Within SevenNet-0+D3(BJ) (machine-learned potential), orthorhombic Al4GeSnO10 [Amm2] is found to have a formation energy from the elements of -2.6 eV atom⁻¹.

tetragonal LaCeY6Ag4 [I4/mmm] was studied in LDA (remark: doubtful), where its formation energy from the elements equals -0.2 eV atom⁻¹.

Within HSE06, hexagonal Nb2PbC [P63/mmc] is found to have a formation energy from the elements of -0.4 eV atom⁻¹.

Within HSE06, hexagonal Zr3PtAl3Si2 [P-62m] is found to have a formation energy from the elements of -0.9 eV atom⁻¹.

Within HSE06, In4P3As [Pmm2] is found to have a formation energy from the elements of -0.3 eV atom⁻¹.

InBPSb [P21/m] was studied in OFR2, where its formation energy from the elements equals 0.2 eV atom⁻¹.

Within HSE06, monoclinic Ta5Mo [C2/m] is found to have a formation energy from the elements of -0.1 eV atom⁻¹.

Within r²SCAN+SOC, tetragonal Ta3Pb [P4/mmm] is found to have a formation energy from the elements of 0.2 eV atom⁻¹.

orthorhombic CdZn3STe3 [Amm2] was studied in rSCAN (remark: doubtful: it includes the strain energy of another functional's geometry), where its formation energy from the elements equals -0.6 eV atom⁻¹.

Within LDA, monoclinic Bi2STeSe [P2/m] is found to have a formation energy from the elements of -0.3 eV atom⁻¹.

Within optB88-vdW, Ba4BiTe2Br [I4/mmm] is found to have a formation energy from the elements of -1.8 eV atom⁻¹.

Within AM05, Ba2SrLa4O9 [R3] (remark: doubtful: it includes the strain energy of another functional's geometry) is found to have a formation energy from the elements of -3.0 eV atom⁻¹.

Within r2SCAN, rhombohedral ordered In0.2Al0.8N [R3m] is found to have a formation energy from the elements of -1.2 eV atom⁻¹.

rhombohedral Ti6CN5 [R32] was studied in PET-OMat-S (machine-learned potential), where its formation energy from the elements equals -1.2 eV atom⁻¹.

tetragonal diruthenium trisilicide [I4/mmm] was studied in PBEsol, where its formation energy from the elements equals -0.5 eV atom⁻¹.

Within rev-vdW-DF2, rhombohedral gallium monosulfide [R3m] is found to have a formation energy from the elements of -0.7 eV atom⁻¹. Measurements on GaS (P63/mmc) find a formation enthalpy of -46.4 kcal/mol (298 K, combustion calorimetry).

Within rMS-RPBEl, trigonal Sn2S2SeTe [P3m1] (remark: doubtful: it includes the strain energy of another functional's geometry) is found to have a formation energy from the elements of -0.2 eV atom⁻¹.

Within TPSS, Cd2Zn4SeTe5 [P3m1] (remark: doubtful: it includes the strain energy of another functional's geometry) is found to have a formation energy from the elements of -0.4 eV atom⁻¹.

Within r2SCAN, tetragonal Rh2PdZn3 [P4/mmm] is found to have a formation energy from the elements of -0.5 eV atom⁻¹.

Ti4N2PSe [P-6m2] was studied in vdW-DF3-opt2, where its formation energy from the elements equals -1.6 eV atom⁻¹.

Within vdW-DF-cx, cubic InZnF3 [Pm-3m] is found to have a formation energy from the elements of -2.3 eV atom⁻¹.

trigonal SrPbCu2Sb2 [P-3m1] was studied in r2SCAN, where its formation energy from the elements equals -0.4 eV atom⁻¹.

Within PET-OMat-S (machine-learned potential), triclinic Zn2Cd2SSe2Te [P1] is found to have a formation energy from the elements of -0.6 eV atom⁻¹.

orthorhombic BaAlGaPo4 [I222] was studied in r2SCAN, where its formation energy from the elements equals -0.8 eV atom⁻¹.

triclinic AgZn3InO5 [P1] was studied in MACE-MPA-0 (machine-learned potential), where its formation energy from the elements equals -1.3 eV atom⁻¹.

tetragonal Au2CuIn [I4/mmm] was studied in LDA (remark: doubtful: it includes the strain energy of another functional's geometry), where its formation energy from the elements equals -0.1 eV atom⁻¹.

Within PBEsol, tetragonal Rb2KZrOF5 [I4mm] is found to have a formation energy from the elements of -3.1 eV atom⁻¹.

tetragonal ZrTi2Ag [P4/mmm] was studied in vdW-DF-C09, where its formation energy from the elements equals 0.0 eV atom⁻¹.

Within PET-OMAD-S (machine-learned potential), trigonal RbCsPdC2 [P3m1] is found to have a formation energy from the elements of 0.1 eV atom⁻¹.

Within PET-OMat-S (machine-learned potential), Fe5Co [Cmmm] is found to have a formation energy from the elements of 0.0 eV atom⁻¹.

tetragonal CsRbGeBr4 [I4mm] was studied in HSE06, where its formation energy from the elements equals -1.4 eV atom⁻¹.

trigonal Ti5MoAl2C4 [P-3m1] was studied in HSE06, where its formation energy from the elements equals -0.8 eV atom⁻¹.